We ran HSE06 on Zn substituting for Fe in Fe2PtNi in I4/mmm (1 in 16) (remark: doubtful: the cells may be in different spin or electronic states, so their differences needn't come from the stated change) and found that its density of states within about 0.4 eV of the Fermi level is 0.266 states/eV per atom, its spin polarisation near the Fermi level is -32.14 % and its largest spin moment on one atom is 3.428 μB.
We ran r²SCAN+D4 on neutral antisite aluminum on the antimony sublattice in In3AlAs3Sb in #25 (32-atom cell, from the pure elements) and found that its formation energy is 2.64 eV.
We ran r2SCAN on a neutral P vacancy (9-fold site) in ScNi6P4 in P-6m2 (33-atom cell) and found that its density of states within about 0.4 eV of the Fermi level is 0.518 states/eV per atom.
We ran HSE06 on a (110) slab of MgNbPt2 in #123 (10.1 Å film) and found that its computed band gap is 0.00 eV.
When a substitutional titanium impurity at the tungsten site in WCo2Al in #123 (1 in 8) is calculated with HSE06, the density of states within about 0.4 eV of the Fermi level is 0.286 states/eV per atom.
We ran HSE06 on Pd4Ag5 in I4/mmm and found that its computed band gap is 0.00 eV.
When a (101) film of Fe8N (about 8 Å thick, with Al for the outermost Fe) is calculated with PBEsol, the work function is 4.71 eV.
When a neutral In vacancy (site 3 of 4) in In4AlPSb4 in Cm (30-atom cell, from the pure elements) is calculated with PBEsol (remark: doubtful), the formation energy is 1.98 eV.
We ran LDA on a sheet of HfTi2Se6 in #162 (1 layer) and found that its density of states within about 0.2 eV of the Fermi level is 0.317 states/eV per atom.
We ran PBEsol on a (101) slab of Sc2Rh4Pt2B in #139 (13.8 Å film) and found that its surface energy is 2.33 J/m2.
When a substitutional sulfur impurity at the nitrogen site (next to 3 Ti and 3 V) in ZrTiVN3 in #156 (1 in 12) is calculated with PBEsol, the density of states within about 0.4 eV of the Fermi level is 0.452 states/eV per atom.
We ran HSE06 on Te substituting for Se in wurtzite ZnSe in P63mc (1 in 18) and found that its computed widest gap near the Fermi level is 2.297 eV and its computed gap between filled and empty levels is 2.297 eV. In the lab, undoped ZnSe (wurtzite, P63mc) shows a band gap of 2.83 eV (300 K, direct).
We ran r2SCAN on a (110) slab of HfPd2Cu in #123 (4.7 Å film) and found that its mean distance to the nearest neighbour is 2.591 Å, its distance between the film's outermost nuclei is 2.378 Å and its shortest distance between two atoms is 2.575 Å.
We ran r²SCAN-L on neutral antisite hafnium on the germanium sublattice in Hf2NbGe in #123 (32-atom cell) and found that its density of states within about 0.4 eV of the Fermi level is 0.786 states/eV per atom.
We ran r2SCAN on a substitutional molybdenum impurity at the hafnium site (next to 3 C and 3 N) in Hf2ZrC2N in #156 (1 in 8) and found that its lattice constant a is 3.260 Å, its lattice constant c is 7.974 Å, its mean distance from the doped site to its 6 nearest neighbours is 2.280 Å and its change in volume per atom is -1.282 %.
When a (010) slab of K2PbSeTe in #11 (13.5 Å film) is calculated with PBEsol+D3, the ionization potential is 3.99 eV.
When a substitutional zinc impurity at the tin site in Rh3Sn in #221 (1 in 8) is calculated with r²SCAN+SOC, the density of states within about 0.4 eV of the Fermi level is 0.992 states/eV per atom.
We ran PBEsol on a (110) slab of HfTiNbSn in #99 (4.9 Å film) and found that its density of states within about 0.2 eV of the Fermi level is 1.353 states/eV per atom.
When a substitutional zinc impurity at the gold site in AuF2 in #64 (1 in 8) is calculated with rVV10, the substitution energy is -3.61 eV.
When La2Ag4ZnGa3 in #115 is calculated with r²SCAN+SOC, the density of states within about 0.4 eV of the Fermi level is 0.601 states/eV per atom.
We ran SevenNet-l3i5 (machine-learned potential) on Mo2CoRh3Cu2 in C222 and found that its formation energy is -0.08 eV/atom.
We ran HSE06 on Fe2CoNi3 in #65 and found that its magnetic moment is 1.70 μB/atom.
We ran PET-OMat-S (machine-learned potential) on WCoGe2Si2 in P4/mmm and found that its bulk modulus is 162 GPa.
When Zr4RhGa in #97 is calculated with rev-vdW-DF2, the density of states within about 0.4 eV of the Fermi level is 1.070 states/eV per atom.
When a substitutional arsenic impurity at the silicon site (site 2 of 3) in VNi2Si3 in #160 (1 in 12) is calculated with HSE06, the density of states within about 0.4 eV of the Fermi level is 0.285 states/eV per atom.
When a neutral lanthanum vacancy in Ca2La3Sn3 in #193 (32-atom cell) is calculated with optPBE-vdW, the density of states within about 0.4 eV of the Fermi level is 0.505 states/eV per atom.
We ran PBEsol+SOC on a substitutional germanium impurity at the boron site in H4CuBO4Cl in #85 (1 in 4) and found that its net spin moment of the cell is 2.994 μB, its largest spin moment on one atom is 0.536 μB and its largest orbital moment on one atom, in size is 0.116 μB.
When Ca4MgTe5 in #166 is calculated with LDA, the electron effective mass is 0.38 m_e.
We ran HSE12 on the (100) surface of Zr2Ta3Ge4 in P21/c (13.0 Å film) and found that its work function is 4.60 eV.
When a (100) slab of Sr2GdO4 in #55 (9.2 Å film) is calculated with HSE06 (remark: doubtful: the cells may be in different spin or electronic states, so their differences needn't come from the stated change), the electron affinity is 4.88 eV.
We ran r2SCAN on the (100) surface of ThNiSi in I41md (8.1 Å film) and found that its mean distance to the nearest neighbour is 2.513 Å, its distance between the film's outermost nuclei is 6.221 Å and its shortest distance between two atoms is 2.262 Å.
We ran r2SCAN on La2Ni3P4 in #115 and found that its lattice constant a is 4.031 Å and its lattice constant c is 9.231 Å.